{"compound": "Zr3Co4Ge4", "space_group": "Immm", "system": "-2.4% biaxial strain in the (001) plane", "method": "DFT-LDA", "DOS near E_F (about ±0.4 eV) [states/eV per atom]": 0.705}
{"compound": "Ca4Cd4SiGe3", "space_group": "I4mm, tetragonal", "method": "DFT (PBEsol)", "remark": "doubtful", "DOS near E_F (about ±0.4 eV) [states/eV per atom]": 0.259}
{"compound": "intermetallic PtZn3", "space_group": "P4/mmm, tetragonal", "method": "r2SCAN+rVV10+SOC", "DOS near E_F (about ±0.4 eV) [states/eV per atom]": 0.264}
{"compound": "RuPdP", "space_group": "F-43m", "method": "DFT-LDA", "remark": "doubtful", "DOS near E_F (about ±0.4 eV) [states/eV per atom]": 0.469}
{"compound": "Al2InP3 (aluminum indium phosphide)", "space_group": "P6322, hexagonal", "system": "(10-10) biaxial strain, ε_∥ = -3.6%, ε_⊥ = 0", "method": "DFT (PBEsol)", "DOS near E_F (about ±0.4 eV) [states/eV per atom]": 0.267, "elastic strain energy [meV atom⁻¹]": 34.82, "mean biaxial stress (tension positive) [GPa]": -9.786}
{"compound": "intermetallic Sc8LiMg3", "space_group": "Cm, monoclinic", "method": "DFT-LDA", "DOS near E_F (about ±0.4 eV) [states/eV per atom]": 1.345}
{"compound": "Y3ScO (yttrium scandium oxide)", "space_group": "Pm-3m, cubic", "method": "LAK", "DOS near E_F (about ±0.4 eV) [states/eV per atom]": 1.230}
{"compound": "MoSi5C6", "space_group": "P3m1", "method": "r2SCAN meta-GGA", "DOS near E_F (about ±0.4 eV) [states/eV per atom]": 0.169}
{"compound": "BaCaAu2Zn2", "space_group": "C2/m", "method": "DFT (PBEsol)", "DOS near E_F (about ±0.4 eV) [states/eV per atom]": 0.580}
{"compound": "intermetallic Ti6CuRu2Zn3", "space_group": "Cmmm, orthorhombic", "method": "r2SCAN meta-GGA", "DOS near E_F (about ±0.4 eV) [states/eV per atom]": 0.679, "highest Gamma-point phonon wavenumber of the calculated cell [cm⁻¹]": 292.1, "ΔH_mix relative to Ti2RuZn (P4/mmm) and Ti2CuZn (P4/mmm) [meV atom⁻¹]": 9.947}
{"compound": "TaVC2", "space_group": "P4/mmm", "method": "r2SCAN meta-GGA", "DOS near E_F (about ±0.4 eV) [states/eV per atom]": 0.492, "highest Gamma-point phonon wavenumber of the calculated cell [cm⁻¹]": 691.8, "ΔH_mix relative to TaC (Fm-3m) and VC (Fm-3m) [meV atom⁻¹]": 46.49}
{"compound": "B1 TaC", "method": "r2SCAN meta-GGA", "DOS near E_F (about ±0.4 eV) [states/eV per atom]": 0.303}
{"compound": "Ta2VIr3Rh3Zn3", "space_group": "Imm2, orthorhombic", "method": "r2SCAN+D3(BJ)", "DOS near E_F (about ±0.4 eV) [states/eV per atom]": 0.353}
{"compound": "Ir2PdIn3", "space_group": "P4/mmm", "method": "MS0", "DOS near E_F (about ±0.4 eV) [states/eV per atom]": 0.258}
{"compound": "intermetallic SrAg4Hg", "space_group": "P-6m2, hexagonal", "method": "r2SCAN meta-GGA", "DOS near E_F (about ±0.4 eV) [states/eV per atom]": 0.355, "highest Gamma-point phonon wavenumber of the calculated cell [cm⁻¹]": 188.4}
{"compound": "CsCl-type RhIn", "space_group": "Pm-3m, cubic", "method": "HSE06 hybrid DFT", "DOS near E_F (about ±0.4 eV) [states/eV per atom]": 0.382}
{"compound": "TaWB2 (tantalum tungsten boride)", "space_group": "C2, monoclinic", "method": "r2SCAN+SOC", "DOS near E_F (about ±0.4 eV) [states/eV per atom]": 0.315}
{"compound": "Zr2MnB4", "space_group": "Immm", "method": "r2SCAN meta-GGA", "DOS near E_F (about ±0.4 eV) [states/eV per atom]": 0.434, "spin polarisation of the electronic states near the Fermi level [%]": 15.17, "highest Gamma-point phonon wavenumber of the calculated cell [cm⁻¹]": 875.9, "largest local magnetic moment (spin contribution) [Bohr magnetons]": 3.328, "ΔH_mix relative to Zr3B4 (Immm) and Mn3B4 (Immm) [meV atom⁻¹]": 204.1}
{"compound": "HfTa2C3 (hafnium tantalum carbide)", "space_group": "P-3m1, trigonal", "method": "LAK", "remark": "doubtful", "DOS near E_F (about ±0.4 eV) [states/eV per atom]": 0.238}
{"compound": "In5N2PSbAs", "space_group": "Cm, monoclinic", "method": "r2SCAN meta-GGA", "DOS near E_F (about ±0.4 eV) [states/eV per atom]": 0.093, "highest Gamma-point phonon wavenumber of the calculated cell [cm⁻¹]": 488.5, "ΔH_mix relative to In5N2PAs2 (Imm2) and In5N2PSb2 (Imm2) [meV atom⁻¹]": 1.636}
{"compound": "La4Al4SeS", "space_group": "C2/m, monoclinic", "method": "HSE06 hybrid DFT", "DOS near E_F (about ±0.4 eV) [states/eV per atom]": 0.305, "G_VRH [GPa]": 48.65, "Young's modulus E in the Hill approximation [GPa]": 118.0, "highest Gamma-point phonon wavenumber of the calculated cell [cm⁻¹]": 412.5, "ΔH_mix relative to La2Al2Se (R-3m) and La2Al2S (R-3m) [meV atom⁻¹]": 2.348, "ν_H": 0.213}
{"compound": "hcp Ag", "method": "BEEF-vdW", "DOS near E_F (about ±0.4 eV) [states/eV per atom]": 0.280, "highest Gamma-point phonon wavenumber of the calculated cell [cm⁻¹]": 151.1, "isotropically averaged Drude plasma energy [eV]": 8.863, "intraband plasma frequency ω_p (E ∥ ab) [eV]": 8.860, "bare c-axis plasma frequency ω_p,c [eV]": 8.870, "⟨ρλ⟩ (orientational average) [10⁻¹⁶ Ω m²]": 8.850, "experiment": "Ag (Fm-3m): plasma energy 9.1 eV (Drude, interband term separate), plasma energy 9 eV, plasma energy 9 eV (approximate, Drude plasma energy)"}
{"compound": "La3P2Te", "space_group": "Immm, orthorhombic", "method": "vdW-DF3-opt2", "DOS near E_F (about ±0.4 eV) [states/eV per atom]": 0.342}
{"compound": "Ga3N2Sb", "space_group": "Cm", "method": "HSE06 hybrid DFT", "DOS near E_F (about ±0.4 eV) [states/eV per atom]": 0.143}